Computed values

| crystal | case | theory | distance between ruthenium and the coordinating nitrogen of the ligand [Å] | shortest ruthenium–water bond length [Å] | maximum Ru–O(water) bond length [Å] |
|---|---|---|---|---|---|
| aqueous [Ru(C2H3N)(H2O)5]³⁺ | octahedral, doublet, ligand bound by 1 N; ligand, in any protonation state: acetonitrile | B3LYP-D4/C-PCM with no outer waters | 1.992 | 2.025 | 2.099 |